First-principles data

Compound & Symmetry & System & Method & Remark & Result \\
\hline
zinc blende gallium arsenide & F-43m & As-on-Ga antisite, charge +1, spin 1/2, about Td symmetry, nucleus: As with 4 As at 2.53 to 2.54 Å, part of the defect, 2.53 Å from the atom with the most spin & HSE06 & the isotropic part lacks core polarization; in a test radical the isotropic part was over 25% off the all-electron value & principal ⁷⁵As hyperfine value (smallest in size) 2904 MHz; principal ⁷⁵As hyperfine value (middle in size) 2904 MHz; principal ⁷⁵As hyperfine value (largest in size) 2904 MHz \\
amorphous indium-gallium oxide (1:1 In:Ga) & - & O atom (bonded to 2 In and 1 Ga; 3.07 Å from the defect) at an O vacancy (charge 0; the missing O was bonded to 4 In; nearest metals In at 1.7 Å, In at 2.1 Å, In at 2.5 Å, In at 2.6 Å and Ga at 3.8 Å) & r2SCAN & not checked against measurements; a learned potential made the glass; includes a lasting rearrangement of the glass; with the core hole its sign may differ & initial-state O 1s binding-energy shift (relative to its element's mean in the defect-free film) -0.68 eV; initial-state O 1s binding-energy shift (relative to the same atom without the defect) -0.30 eV \\
the reaction CH2CO* + O* → CHCO* + OH* on Pt(111) & - & - & RPBE//rev-vdW-DF2 & - & activation barrier from the separately adsorbed reactants 1.28 eV \\
NiHf₅Sb₃ & P6₃/mcm & r2SCAN structure & r²SCAN + spin-orbit coupling & - & mean Fermi velocity 3.74 ×10⁵ m/s \\
the gas-phase reaction Ti(NEt2)(OMe)3 → TiH(OMe)3 + EtN=CHMe & - & - & transition-state theory on PBE0-D3(BJ) & not checked against measurements & log10 of the high-pressure rate constant in s⁻¹ (200 °C) -7.8; log10 of the high-pressure rate constant in s⁻¹ (300 °C) -4.2; log10 of the high-pressure rate constant in s⁻¹ (400 °C) -1.7 \\
LuOs2 & P63/mmc & averaged over orientations, single crystal with fully diffuse surfaces & r²SCAN + a Boltzmann size-effect model & not checked against measurements; its bulk resistivity comes from a calculation that missed its lab check; the mean free path is too short for Boltzmann transport to be reliable & thin-film resistivity at 295 K (5 nm thick) 107 μΩ cm; thin-film resistivity at 295 K (10 nm thick) 100 μΩ cm; thin-film resistivity at 295 K (20 nm thick) 96.7 μΩ cm; thin-film resistivity at 295 K (50 nm thick) 94.8 μΩ cm \\
the reaction AlH2(Cp)* → AlH2* + (Cp)* on Al-terminated γ-TiAl(110) & - & - & harmonic transition-state theory on RPBE//rev-vdW-DF2 & a bond is so stretched that an adsorbate may be little more than its pieces & log10 of the forward rate constant in s⁻¹ (200 °C) 5.6; log10 of the forward rate constant in s⁻¹ (300 °C) 6.8; log10 of the forward rate constant in s⁻¹ (400 °C) 7.7 \\
a-As₂Se₃ & - & reaction As-Se + H2O → As-OH + H-Se of one molecule with one As-Se bond, at one 2.5 Å bond picked as typical, with the attacked As bonded to 3 Se, and the leaving Se to 2 As at an angle of 88° to the bond, at the transition state & r²SCAN+rVV10 & a learned potential made the glass; the attacked bond doesn't fully break & imaginary wavenumber with the rest of the glass held still 915 cm-1; distance from the attacked As to the leaving Se 2.85 Å; distance from the attacked As to the molecule's O 1.92 Å; distance from the molecule's O to the transferred H 1.37 Å; distance from the leaving Se to the transferred H 1.68 Å \\
Ni2HfGa & Fm-3m & r2SCAN structure & r²SCAN + spin-orbit coupling & - & ballistic conductance per area (across the (001) plane) 0.636 ×10¹⁵ S/m²; ballistic conductance per area (across the (110) plane) 0.702 ×10¹⁵ S/m²; ballistic conductance per area (across the (111) plane) 0.747 ×10¹⁵ S/m² \\
diamond-cubic germanium & - & substitutional Ag atom, net spin 0 μB at charge +1 and 1 μB at charge 0 & HISS & the spin is unsure; a lower electronic state was found; such values missed their lab check & emission width at 0 K (electron capture at charge +1) 0.05 eV \\
N vacancy close to the Si₃N₄/Al₀.₂₅Ga₀.₇₅N interface for the two polar orientations of Al₀.₂₅Ga₀.₇₅N & - & 1.4 Å into the amorphous Si3N4 from interface 2, the N face, (000-1), of Al0.25Ga0.75N against Si3N4, at a site bonded to 3 Si & r2SCAN & one site in one model; a metastable level in HSE06; not converged with the cell's size; the same calculation in HSE06 missed its lab check & transition level above valence band of Al0.25Ga0.75N (0/-1) 1.85 eV \\
gaseous SiF(NH3)⁻ & - & triplet, in loosely held pieces, anion of: amminefluorosilicon & ωB97X-D3(BJ) & - & Si-F distance 1.711 Å; Si-N distance 3.885 Å \\
bare Ru(0001) & - & Cl atom (in Cl2Si; bonded to Si, and to Ru of the surface) of reacted Si2Cl6 (split into ClSi (on Ru), 3 × Cl (on Ru) and Cl2Si (on Ru)), coverage 0.99 per nm² & r²SCAN+rVV10 & other products may be lower & bond length Cl-Si 2.18 Å; bond length Cl-Ru (to the surface) 2.55 Å; height above the adsorbate-free surface's top heavy atom 2.6 Å \\
gas-phase dissociation ScCl2(NHMe)⁺ → ScCl2⁺ + NHMe & - & - & ωB97M-V//ωB97X-D3(BJ) & not checked against measurements & dissociation energy at 0 K 2.51 eV \\
ZrGa2 & Cmmm & r2SCAN structure, axes a < c < b & r²SCAN + spin-orbit coupling + Boltzmann transport with a constant mean free path & not checked against measurements & transverse orbital magnetoresistance Δρ/ρ (averaged over three axes, with field times mean free path at 100 T nm) 2.2 %; transverse orbital magnetoresistance Δρ/ρ (averaged over three axes, with field times mean free path at 1000 T nm) 53 %; longitudinal orbital magnetoresistance Δρ/ρ (averaged over three axes, with field times mean free path at 100 T nm) 0.92 %; longitudinal orbital magnetoresistance Δρ/ρ (averaged over three axes, with field times mean free path at 1000 T nm) 18 % \\
gaseous Zn(NMe2)2 & - & name: bis(dimethylamido)zinc & binary-encounter-Bethe (BEB) theory on Hartree-Fock orbitals with an ωB97M-V threshold & not checked against measurements & total electron-impact ionization cross section at 50 eV 17.6 Å²; total electron-impact ionization cross section at 70 eV 18.8 Å²; total electron-impact ionization cross section at 100 eV 18.5 Å²; total electron-impact ionization cross section at 200 eV 15.1 Å²; total electron-impact ionization cross section at 500 eV 9.20 Å²; total electron-impact ionization cross section at 1000 eV 5.71 Å² \\